Formula; Symmetry; Functional; Remark; Maximum zone-center phonon frequency (no LO-TO splitting) [cm⁻¹]
intermetallic Ni2MnAl; Fm-3m, cubic; r2SCAN; without LO-TO splitting; 322